HSE06 predicts that a (100) slab of ZrGeTe in P4/nmm (d_slab = 11.6 Å) has an electron affinity of 4.08 eV.
LDA predicts that a (010) slab of monoclinic caustic soda in P2₁/m (d_slab = 8.4 Å) has an electron affinity of 1.82 eV.
PBE predicts that a sheet of WMoO4 in Cm (1 layer) has an electron affinity of 5.40 eV.
HSE06@PBE predicts that a (10-10) slab of hexagonal zinc telluride in P6₃mc (d_slab = 7.4 Å) has an electron affinity of 3.04 eV. When ZnTe (F-43m) is measured, the electron affinity is 3.5 eV (300 K).
LDA gives a (010) slab of SnGe₂Se₃ in Cm (d_slab = 8.0 Å) an electron affinity of 4.26 eV.
HSE06 gives a (010) slab of GeSn₂N₄ in P2₁/m (d_slab = 8.3 Å) an electron affinity of 5.27 eV.
LDA predicts that a (110) slab of B3 magnesium monoxide (d_slab = 9.6 Å) has an electron affinity of 2.90 eV. Experiment gives MgO (Fm-3m) an electron affinity of 1.2 eV.
HSE06@PBE predicts that a substitutional As impurity at the S site in a sheet of ordered In₀.₅Ga₀.₅S₀.₅Se₀.₅ (1/9 substitution) (remark: doubtful) has an electron affinity of 5.36 eV.
HSE06@PBE predicts that an isolated sheet of Si₃H in P-3m1 (thickness of 2 layers) has an electron affinity of 3.46 eV.
HSE06 gives a sheet of In2SeS in Pm (2 layers) an electron affinity of 4.25 eV.
PBE0@PBE gives a (010) slab of monoclinic zirconium(IV) oxide in P2₁/c (d_slab = 10.4 Å) an electron affinity of 0.94 eV. As measured, ZrO2 (phase not stated) has an electron affinity of 2.4 eV.
SCAN predicts that a sheet of Al3In3Se4S2 (remark: doubtful) has an electron affinity of 3.95 eV.
AM05 gives an isolated sheet of WSSe (remark: doubtful) an electron affinity of 4.07 eV.
HSE06@PBE gives an isolated sheet of MoSTe in R3m (1L) (remark: doubtful) an electron affinity of 4.44 eV.
SCAN gives a (11-20) slab of ordered Mg₀.₅Cd₀.₅Se in P3m1 (d_slab = 8.6 Å) an electron affinity of 3.93 eV.
PBEsol predicts that a (110) slab of c-boron monophosphide (d_slab = 9.6 Å) has an electron affinity of 5.17 eV.
HSE06@PBE gives a (010) slab of SnSi₂Ge₃ in Imm2 (d_slab = 12.3 Å, hydrogen termination) an electron affinity of 3.35 eV.
LDA predicts that an isolated sheet of Pt₃S₂Se₄ in C2/m (thickness of 2 layers) has an electron affinity of 4.86 eV.
vdW-DF-C09 predicts that the (010) surface of Ge2SiN4 in P21/m (7.5 Å film) has an electron affinity of 4.92 eV.
rev-vdW-DF2 gives an isolated sheet of aluminum chloride oxide in Pmmn (1L) an electron affinity of 2.22 eV.
PBEsol predicts that a (0001) slab of HfZr₂S₆ in P-3m1 (d_slab = 8.7 Å) has an electron affinity of 4.79 eV.
PBE+D3(BJ) predicts that a (100) slab of LaLuS₃ in P2₁/m (d_slab = 20.6 Å) has an electron affinity of 3.54 eV.
WC gives a (100) slab of titanium orthosilicate in Cmmm (d_slab = 9.4 Å) an electron affinity of 6.82 eV.
HSEsol predicts that the (10-10) surface of SnC in P63mc (12.3 Å film, hydrogen-capped) has an electron affinity of 2.52 eV.
r2SCAN predicts that a (111) film of CaF2 (about 13 Å thick, with H for the outermost F) has an electron affinity of 1.17 eV.
PBEsol gives the (11-20) surface of InScN2 in P3m1 (3.5 Å film) an electron affinity of 2.97 eV.
LDA predicts that a (010) slab of thenardite (disodium sulfate) in Fddd (d_slab = 9.8 Å) has an electron affinity of 2.32 eV.
HSE06@PBE predicts that an isolated sheet of ordered MoS₀.₅Se₁.₅ in P2/m (thickness of 3 layers) (remark: doubtful) has an electron affinity of 3.61 eV.
PBE+D3 predicts that a (11-20) slab of ordered Ga₀.₂Al₀.₈P₀.₄Sb₀.₆ in R3m (d_slab = 8.3 Å) has an electron affinity of 4.04 eV.
PBEsol predicts that a (11-20) slab of Ca₂NI in R-3m (d_slab = 7.5 Å) has an electron affinity of 2.10 eV.
HSE06 gives an isolated sheet of bulk Janus 3R-MoSSe (1L) (remark: doubtful) an electron affinity of 3.44 eV.
HSE06@PBE gives the (11-20) surface of SrFCl in P63/mmc (6.2 Å film) an electron affinity of 1.18 eV.